Calculated properties

crystal  space group  case  functional  remark  result  experiment
Zn2SnGeN4  Pc  -  r2SCAN  -  electronic contribution to the dielectric constant from r2SCAN 6.22  -
Nb4CrSi3  I4/mcm  -  r2SCAN  -  G 114 GPa; Young modulus 284 GPa  -
Pt2In3  P-3m1  (01-13) surface  r2SCAN  -  workfunction 4.2 eV  -
Ni3Be2  I4/mmm  (001) surface  r2SCAN  on the first side of (001), with the saddle 0.09 eV below the gas  r2SCAN H2O(g) dissociative chemisorption barrier 0.00 eV  -
Bi3VO7  P-1  -  HSE06  -  theoretical band-gap energy 3.8 eV  -
Cs3K3Ge4O (21-31)  P6_3mc, #186  -  r2SCAN  may be polar  surface energy per unit area 0.3 J/m²  -
ScRhTe  P6_3mc, #186  -  HSE06  -  theoretical band-gap energy 0.5 eV  -
ZrTiN2  R-3m  (10-14) surface, sites: 2  RPA, on RPBE's structures  -  E_ads^RPA(CO) -0.54 eV  -
LaCuO3  Im-3  -  r2SCAN  the crystal is unstable  O2 release energy 1.35 eV per molecule  -
EuCu11SiO4(PO4)3  Cm, #8  -  r2SCANh  -  V/N 12 Å3/atom  -
Bi2Te3  P-3c1  -  r2SCAN+D4  -  formation enthalpy -0.3 eV/atom  Bi2Te3 (R-3m): formation enthalpy = -78.24 kJ/mol (298 K)
Li3LaN2  I-42d, #122  -  r2SCAN  -  theoretical band-gap energy 2.0 eV  -